DFT results

ωB97M-V/SMD//B3LYP-D4 gives oxidation by aqueous peracetic acid (PAA) of the Ge–Ge bond in germanium modeled as a Ge(GeH3)2(OH)–GeH3 cluster (3 further explicit waters, etchant at 1 mol/L, one-step oxidation) (remark: this method missed its lab check; ωB97M-V's barriers for Ge and SiGe are far above those from measured etch rates) a Gibbs energy barrier at 25 °C (largest rise from the reactants or any minimum reached first) of 119.4 kJ/mol, a log10 of the Eyring rate per bond in s⁻¹ (25 °C, 1 mol/L of etchant) of -8.1 and a log10 of the second-order Eyring rate constant per bond in L mol⁻¹ s⁻¹ (25 °C, dilute limit) of -8.1.

r²SCAN molecular dynamics gives the recoil ejection of Mo from the surface of initially bare Mo(100), then modified (added F: 5.1 per nm²) (kick along the outward normal to the Mo atom, which has 9 Mo-Mo and 1 Mo-F bonds to the surface and lies 1.48 Å below the highest atom, 0.79 nm² cell at 0 K) (remark: this method missed its lab check on differences between elements' cohesive energies; r2SCAN probably overstates the slab's magnetism; it probably has to squeeze past another atom) a threshold recoil energy of 6.91 eV and a ratio of the threshold recoil energy to the frozen-atom removal energy of 1.02.

harmonic transition-state theory on RPBE//rev-vdW-DF2 gives the reaction Ir(MeCp)(cod)* → Ir(cyclo[C(CH2)CHCHCHCH])(cod)* + H* on Ir(111) precovered with 5.0 O per nm² (1.61 nm² cell, cod: 1,5-cyclooctadiene) (remark: any barrier to entering the layer is left out; may be too fast, as any rise to the separated fragments isn't counted) a log10 of the reaction probability per collision from the gas (300 °C, if the layer doesn't block it) of -15.0.

r²SCAN predicts that S_Si at the coincidence interface of tetragonal MoSi2(110) with TiN(001) (substituting on the most open Si site, one solute atom per 1.06 nm², matched at 6:12 surface cells, rotated by 1.7°, TiN strained by 2.7% and -3.8%) (remark: not checked against measurements; an idealized interface, with no sites tried inside the TiN) has a segregation energy from a substitutional site in bulk MoSi2 (negative if bound) of -1.32 eV.

PBEsol gives germanium at the coincidence interface joining the (111) face of copper to the tantalum-terminated (0001) face of trigonal Ta2N (one solute atom per 0.72 nm², matched at 13:9 surface cells, rotated by 13.9°, Ta2N strained by -1.2% and -1.2%) (remark: not checked against measurements; an idealized interface, with no sites tried inside the Ta2N) a segregation energy from a substitutional site in bulk Cu (negative if bound) (most stable site) of -0.28 eV.

r²SCAN-D4/SMD//B3LYP-D4 with 12 explicit outer waters gives the aqueous equilibrium [In(H3SiO4)(H2O)5]²⁺ + H3SiO4⁻ ⇌ [In(H3SiO4)2(H2O)5]⁺ (ligand, in any protonation state: silicate) (remark: the same calculation in ωB97M-V/SMD missed its lab check; the method's mean absolute error on like measurements is 2.9 log units) a log10 of the binding constant at 25 °C of 3.5.

transition-state theory on ωB97M-V//r²SCAN+rVV10 predicts that the reaction Zn(CH3)2(g) → ZnCH3* + CH3* (dissociative adsorption; ZnCH3 goes to the Sb atom and CH3 to the Ga atom) at two bonded surface atoms (bare Ga and bare Sb) on clean GaSb(110) (1.58 nm² cell) (remark: r2SCAN+rVV10 missed its lab check on barriers) has a log10 of the rate of crossing the barrier in s⁻¹ (from the gas at 1 Torr, per free site, 400 °C) of 4.2, a log10 of the rate of crossing the barrier in s⁻¹ (from the gas at 1 Torr, per free site, 550 °C) of 3.9, a log10 of the rate of crossing the barrier in s⁻¹ (from the gas at 1 Torr, per free site, 700 °C) of 3.6, a log10 of the rate constant of crossing the barrier in s⁻¹ (from the adsorbed state, 400 °C) of 9.6, a log10 of the rate constant of crossing the barrier in s⁻¹ (from the adsorbed state, 550 °C) of 10.1 and a log10 of the rate constant of crossing the barrier in s⁻¹ (from the adsorbed state, 700 °C) of 10.5.

HSE06 ΔSCF on r²SCAN geometries gives an O atom (neighbours Zn at 2.01 Å (which has 4 O), In at 2.15 Å (6 O), In at 2.16 Å (6 O), In at 2.18 Å (5 O); 2.27 Å from the defect) at an O vacancy holding one H (charge +1; as H on metal; the missing O was bonded to 3 In and 1 Zn; nearest metals In at 2.0 Å, Zn at 2.0 Å, In at 2.3 Å, In at 2.4 Å and Ga at 3.2 Å) in amorphous In-Ga-Zn oxide (In:Ga:Zn = 2:1:1) (remark: not checked against measurements; a learned potential made the glass; without the cell's charged background, about 0.2 eV higher per unit of positive charge) a core-level O 1s binding-energy shift (relative to its element's mean in the defect-free film) of -0.29 eV.

HSE06 on r²SCAN geometries predicts that an O atom (bonded to 2 Ga and 1 Zn at 1.81 to 1.95 Å) in non-crystalline Ga-Zn oxide of metal composition Ga:Zn = 5:1 (defect-free, quenched sample 3) (remark: such values missed their lab check; a learned potential made the glass) has a quadrupole coupling C_Q of ¹⁷O of 5.12 MHz.

ωB97M-V/C-PCM//B3LYP-D4 predicts that Si-O bond breaking by H2O in the water-solvated Si(OH)2F-OSiH3 cluster model of SiO2 (no further explicit waters, etchant at 1 mol/L, an alternative to the lowest path found, associative path) (remark: this method missed its lab check) has a Gibbs energy barrier at 25 °C (largest rise from the reactants or any minimum reached first) of 127.1 kJ/mol.

rev-vdW-DF2 predicts that the band of the Hf-C stretch of CH bonded to two C and Hf (mixed with the skeletal bend at CH bonded to two C and Hf; 2 modes per cell) at the reacting site after the step O-H* + HfCp2Me2 → O-Hf(C5H5)2Me* + CH4 on α-cristobalite SiO2(101) with 4.9 single silanols per nm² (1.6 nm² cell) (remark: the product may have lower forms) has a mean length of the stretching bonds of 2.506 Å.

HSE06 gives the Cd_Mg defect in MgO (Fm-3m) (charge +1, spin 1/2, about D2h symmetry, nucleus: O with 5 Mg at 2.03 to 2.12 Å and 1 Cd at 2.22 Å, 3.08 Å from the atom with the most spin, mean of 2 alike) a principal ¹⁷O hyperfine value (smallest in size) of 5.97 MHz, a principal ¹⁷O hyperfine value (middle in size) of 6.87 MHz, a principal ¹⁷O hyperfine value (largest in size) of 6.89 MHz and a core-polarization part of the isotropic ¹⁷O hyperfine coupling of -0.19 MHz.

rev-vdW-DF2 gives the splitting of surface-bound SiH4 into adsorbed SiH3 and one hydrogen adatom on the silicon-terminated (112) face of tetragonal MoSi2 precovered with 6.5 bromine atoms per square nanometer (1.24 nm² cell) (remark: this method missed its lab check on clean surfaces' barriers; the surface itself rearranges; the layer rearranges into a higher form than its reference, and a lower one may exist; the layer has a lower arrangement that the search missed) a reverse activation barrier from the separately adsorbed products of 0.58 eV.

r²SCAN ΔSCF on HSE06 geometries predicts that an O atom (bonded to 3 Al at 1.76 to 1.84 Å; 3.4 Å from the defect's centre; 2.3 Å into the amorphous Al2O3 from the interface) at a Ga dangling bond (backed by two As and one O) with added F (charge 0; 0.1 Å into the In0.5Ga0.5As from the interface) in a stack of Al2O3 on In0.5Ga0.5As(001) (cation-term.) (remark: atoms' shifts narrowly missed their lab check; one small model of the interface; the alloy is an ordered stand-in) has a core-level O 1s binding-energy shift (relative to the mean line inside the amorphous Al2O3 without the defect) of -0.29 eV.

PBEsol on r²SCAN geometries predicts that the Cr_i defect in AlCV2 (P63/mmc) has a magnetic moment of Cr of 0 μB.

r²SCAN gives a Zn atom (bonded to 4 O at 1.96 to 2.17 Å) in non-crystalline Ga-Zn oxide of metal composition Ga:Zn = 1:5 (defect-free, quenched sample 7) (remark: such values missed their lab check; a learned potential made the glass) a quadrupole coupling C_Q of ⁶⁷Zn of 26.5 MHz and a field-gradient asymmetry η of 0.20.

PBEsol on HSE06 geometries predicts that vanadium (V, which isn't a vacancy) on Zn's site in wurtzite ZnO (P63mc) (charge +1, spin 1, about C3v symmetry, nucleus: Zn with 4 O at 1.96 to 2.02 Å, 3.26 Å from the atom with the most spin, mean of 3 alike) has a quadrupole coupling eQVzz/h of ⁶⁷Zn of 10.4 MHz and a net spin on the atom (in its Voronoi cell) of 0.005 electrons.

RPBE//rev-vdW-DF2 gives AlH(CH3)2* → Al(CH3)2* + H* on a NiAl(110) slab (Al/Ni-terminated) with a preadsorbed Cp coverage of 2.4 nm⁻² (1.64 nm² cell) (remark: this method puts whole depositions too far uphill; the layer rearranges into a higher form than its reference, and a lower one may exist; the search may have missed a lower arrangement of the layer) a reaction energy (each species adsorbed separately) of -0.02 eV.

HSE06 ΔSCF on r²SCAN geometries predicts that Ge_Al-Zr_Al in α-Al2O3 (R-3c) (charge -2, atom: Ge with 3 O at 2.03 to 2.04 Å and 1 Al at 2.48 Å, part of the defect) (remark: such values missed their lab check) has a core-level Ge 2p binding-energy shift (relative to Ge on Al's site at charge +1) of -5.06 eV.

DD-r²SCAN predicts that Au_Si-Ga_Si in diamond cubic Si (net spin 2 μB at charge 0 and 1 μB at charge -1) (remark: the spin is unsure; such values missed their lab check) has a relaxation energy (charge 0, from the geometry of charge -1) of 0.14 eV, a Huang Rhys factor (charge 0, from the geometry of charge -1) of 9.3, an effective phonon energy (charge 0, along the 0/-1 configuration coordinate) of 15 meV, a relaxation energy (charge -1, from the geometry of charge 0) of 0.14 eV, a Huang Rhys factor (charge -1, from the geometry of charge 0) of 9.3 and an effective phonon energy (charge -1, along the 0/-1 configuration coordinate) of 15 meV.

r²SCAN gives C_O-Cl_O in monoclinic O2Zr (in its lowest form at each charge) (remark: not checked against measurements) a relaxation volume (charge -2, Fermi level at the valence band top) of 12.3 Å³ and a relaxation volume (charge -2, Fermi level at the conduction band bottom) of 12.1 Å³.

r²SCAN on r²SCAN+rVV10 geometries gives an F atom (in F5W; bonded to W; F-W 1.89 Å) of the adsorbed product of the step WF6 → WF5* + F* on bare InAs (110) substrate (coverage 0.64 per nm²) (remark: the product may have lower forms; less sure, as electrons probably drifted into a level that the hole pulls down) a Bader charge of F (with the core hole, counting its charge) of 0.04 e and an adsorbate's gain of Bader electrons with the core hole (which overstates the charge transfer) of 0.66.

HISS gives an O vacancy in amorphous In-Sn oxide (In:Sn = 9:1) (Fermi level at the conduction band minimum, against ½O2) (remark: a learned potential made the glass; not checked against measurements) a standard deviation over sites of the formation energy (charge +2) of 0.68 eV.

LAK on r²SCAN geometries predicts that an O atom (bonded to 2 Ga and 1 Zn; 3.20 Å from the defect) at an O vacancy (charge 0; the missing O was bonded to 1 Ga and 2 Zn; nearest metals Ga at 1.5 Å, Zn at 1.6 Å, Zn at 1.8 Å, Zn at 2.9 Å and Zn at 3.8 Å) in non-crystalline Ga-Zn oxide of metal composition Ga:Zn = 1:1 (remark: such values missed their lab check; a learned potential made the glass) has a quadrupole coupling C_Q of ¹⁷O of 4.64 MHz.

PBE0-D3(BJ)/SMD//B3LYP-D4 predicts that the aqueous oxidation of the Si-H bond of an edge Si(OH)-H group on an H-capped ten-atom silicon cage modelling the Si(100) face, by H2O2 with HCl (3 further explicit waters, etchant at 1 mol/L, its parts already together, multistep oxidation) (remark: this method missed its lab check; the change with temperature is unreliable) has a log10 of the Eyring rate per bond in s⁻¹ (80 °C, 1 mol/L of preassociated etchant) of -3.6.

r²SCAN with HSE06 band edges + a polaron self-interaction correction predicts that the K_Al defect in ordered Ga0.875Al0.125As (F-43m) (an ordered alloy) (remark: spin-orbit coupling matters here, and is left out; may be too deep; a charge may not be stable) has a transition level above valence band (-1/-2) of 0.90 eV and a transition level below conduction band (-1/-2) of 0.59 eV.

ωB97M-V//ωB97X-D3(BJ) gives the gas-phase dissociation Ti(NMe2)3(O2CH) → Ti(NMe2)3 + O2CH (remark: not checked against measurements) a bond dissociation energy at 0 K of 4.93 eV.

ωB97M-V//ωB97X-D3(BJ) predicts that gaseous Ni(EtCp)(SiH3) (remark: the singlet is spin-contaminated, so the true gap may be twice this) has an energy of the singlet relative to the triplet of 34.8 kJ/mol.

ωB97X-D3(BJ) gives the transition state of the gas-phase addition Mo((CH3)3CN)2(N(CH3)2)2 + HCl → Mo((CH3)3CNH)((CH3)3CN)(N(CH3)2)2Cl (singlet path) a H-Cl distance (breaking bond) of 1.49 Å, a H-Cl Mayer bond order (breaking bond) of 0.66, a Mo-Cl distance (forming bond) of 3.83 Å, a Mo-Cl Mayer bond order (forming bond) of 0.08, a H-N distance (forming bond) of 1.39 Å and a H-N Mayer bond order (forming bond) of 0.26.

r²SCAN gives an O atom (bonded to 1 Ga and 2 Zn; 2.96 Å from the defect) at interstitial H (charge -1; as a hydroxyl; nearest metals Ga at 2.5 Å, Zn at 2.6 Å, Ga at 2.7 Å, Zn at 2.7 Å and Zn at 2.9 Å) in amorphous Ga-Zn oxide (Ga:Zn = 2:1) (remark: not checked against measurements; a learned potential made the glass; metals trap two of the electrons; includes a lasting rearrangement of the glass; without the cell's charged background, about 0.2 eV higher per unit of positive charge; with the core hole its sign may differ) an initial-state O 1s binding-energy shift (relative to its element's mean in the defect-free film) of -0.44 eV and an initial-state O 1s binding-energy shift (relative to the same atom without the defect) of -0.01 eV.

r²SCAN gives an O atom (neighbours Ga at 1.85 Å (which has 4 O), Zn at 2.04 Å (3 O), In at 2.18 Å (5 O), Zn at 2.43 Å (5 O); 3.59 Å from the defect) at an O vacancy with one H 3.5 Å away (charge -1; as H on metal; the missing O was bonded to 2 In and 1 Zn; the metals nearest to the vacant site are In at 1.6 Å, Zn at 1.7 Å, Zn at 1.8 Å, In at 3.6 Å and Zn at 4.0 Å) in amorphous 2:1:2 indium-gallium-zinc oxide (remark: such values missed their lab check; a learned potential made the glass; metals trap two of the electrons, and in HSE06 such forms are almost never as stable as charge +1) a quadrupole coupling C_Q of ¹⁷O of 3.71 MHz and a field-gradient asymmetry η of 0.80.

r²SCAN ΔSCF on HSE06 geometries gives a Si atom (bonded to 3 O at 1.62 to 1.69 Å and 1 Si at 2.38 Å; 1.3 Å from the defect's centre; 1.1 Å into the amorphous SiO2 from the SiO2/HfO2 interface nearest the channel's upper face) at an O vacancy (charge 0; 2.1 Å into the amorphous SiO2 from the SiO2/HfO2 interface nearest the channel's upper face) in a stack of HfO2/SiO2/(001) Si heterostructure (remark: atoms' shifts narrowly missed their lab check; one small model of the interface; the frozen core made Si's shifts 12% too large in test molecules; includes this model's interface dipole) a core-level Si 2p binding-energy shift (relative to the mean line inside the Si without the defect) of 3.02 eV.